Simulation summary

* MgTi₂Rh₃ (space group P4/mmm, no. 123): r2SCAN ρ(300 K) 52.8 micro-ohm cm
* Cs2CaO2 (space group P-3m1): PBEsol E_f -1.76 eV/atom
* Ba₂CdH₆ (space group P3̄m1, no. 164): r2SCAN mass density 4.981 g/cm^3, mean distance to the closest neighbouring atom 2.193 Å, unit-cell edge length a 5.757 Å, cell length c 4.567 Å, mean distance between the cadmium site and the 6 closest atoms 2.029 Å
* NaIF₂ (space group P6₃/mmc, no. 194): TM E_f -1.86 eV/atom